First-principles data

Pb4GeSeTe4 (R3m, rhombohedral) by GGA-PBE => harmonic mean of the directional hole effective masses 0.194 m_0
W2Se3S (Cm, monoclinic), sheet, number of layers: 1 by r²SCAN => harmonic mean of the directional hole effective masses 0.425 m_0
SnBiSbTe4 (R3m, rhombohedral) by revTPSS (remark: doubtful: the gap is so narrow that the bands may be inverted) => harmonic mean of the directional hole effective masses 0.074 m_0
SnGeSi4O12 (C2, monoclinic) by r²SCAN+D3(BJ)-ATM (remark: doubtful) => harmonic mean of the directional hole effective masses 3.732 m_0
InGaS3 (R3c) by GGA-PBEsol => harmonic mean of the directional hole effective masses 0.610 m_0, VRH shear modulus G 27.15 GPa, Young's modulus (Voigt–Reuss–Hill average) 73.75 GPa, elastic tensor component C11 141.1 GPa, elastic tensor component C12 80.81 GPa
InGa2AlO6 (R3, rhombohedral) by GGA-PBE (remark: doubtful) => harmonic mean of the directional hole effective masses 1.671 m_0
RbAuCl3 (C2/m) by GGA-PBEsol => harmonic mean of the directional hole effective masses 0.356 m_0
indium(III) bromide (C2/m, monoclinic) by PBE+D3(BJ) => harmonic mean of the directional hole effective masses 1.599 m_0
BaPbF2ClI (Pm, monoclinic) by GGA-PBEsol (remark: doubtful) => harmonic mean of the directional hole effective masses 1.060 m_0
2H-tungsten ditelluride, sheet, 2 layers thick by rVV10 => harmonic mean of the directional hole effective masses 0.418 m_0
Sn3SiS8 (C2) by GGA-PBE (remark: doubtful) => harmonic mean of the directional hole effective masses 2.651 m_0
Zn4Sn3GeO12 (Cm, monoclinic) by GGA-PBE (remark: doubtful) => harmonic mean of the directional hole effective masses 2.200 m_0
RbKZn2F6 (Fm-3m, cubic) by r²SCAN+D3(BJ) (remark: doubtful) => harmonic mean of the directional hole effective masses 1.120 m_0
HfZrSiGeO8 (I-4, tetragonal) by PW91 (remark: doubtful) => harmonic mean of the directional hole effective masses 1.531 m_0
Zn2Ge2As3P (C2, monoclinic) by r²SCAN => harmonic mean of the directional hole effective masses 0.136 m_0, mixing enthalpy with respect to I-42d ZnGeAs2 and I-42d ZnGeP2 3.402 meV per atom
LaYAl2O6 (R32, rhombohedral) by revPBE (remark: doubtful) => harmonic mean of the directional hole effective masses 1.012 m_0
Cs4BiNbBr9Cl3 (Cm, monoclinic) by GGA-PBE => harmonic mean of the directional hole effective masses 2.442 m_0, mixing enthalpy with respect to R-3m Cs4BiNbBr12 and R-3m Cs4BiNbCl12 4.201 meV per atom
WMoS2Se2 (Pm, monoclinic), sheet, 2 layers thick by GGA-PBE => harmonic mean of the directional hole effective masses 1.130 m_0
AlIn2GaSe4, sheet by PBE+D3(BJ) => harmonic mean of the directional hole effective masses 3.099 m_0
Be6ZnCdO8 (Imm2, orthorhombic) by vdW-DF => harmonic mean of the directional hole effective masses 1.398 m_0
GaAl4As3Sb2 (R3m) by rSCAN => harmonic mean of the directional hole effective masses 0.200 m_0
Sc2InAl3Mg3O12 (Cm, monoclinic) by LDA (remark: doubtful) => harmonic mean of the directional hole effective masses 2.332 m_0
MgCd2Zn3O6 (P31m) by r²SCAN+D3(BJ)-ATM => harmonic mean of the directional hole effective masses 0.602 m_0, VRH shear modulus G 31.20 GPa, Young's modulus (Voigt–Reuss–Hill average) 86.66 GPa, highest Γ-point phonon frequency of the simulation cell 591.5 cm⁻¹, mixing enthalpy with respect to P3m1 CdZnO2 and P3m1 MgZnO2 -7.997 meV per atom, polycrystalline Poisson's ratio ν (Hill average) 0.389
Cr2Cl3Br3, sheet by GGA-PBE => harmonic mean of the directional hole effective masses 3.008 m_0, maximum spin magnetic moment on a single atom 2.752 Bohr magnetons
Ba3SrCa2Mo2O12 (P-4m2) by TASK (remark: doubtful) => harmonic mean of the directional hole effective masses 1.537 m_0
MgZn4S5 (I-4, tetragonal) by PBEsol+D3 => harmonic mean of the directional hole effective masses 0.413 m_0
SnCN2H5IBr2 (Pm, monoclinic) by PBEsol+D3 => harmonic mean of the directional hole effective masses 0.198 m_0
FeC2N2Te2 (C2/m, monoclinic), sheet, number of layers: 1 by rev-vdW-DF2 => harmonic mean of the directional hole effective masses 1.713 m_0
β-TeO2 (Pbca), sheet, 1 layer by r²SCAN => harmonic mean of the directional hole effective masses 0.690 m_0
MgZnSiO4 (Imma, orthorhombic) by AM05 => harmonic mean of the directional hole effective masses 1.134 m_0
PbHfSi3O9 (P-6c2, hexagonal) by LAK => harmonic mean of the directional hole effective masses 1.172 m_0
MgCdZn2O4 (P2/m, monoclinic) by GGA-PBEsol (remark: doubtful) => harmonic mean of the directional hole effective masses 0.704 m_0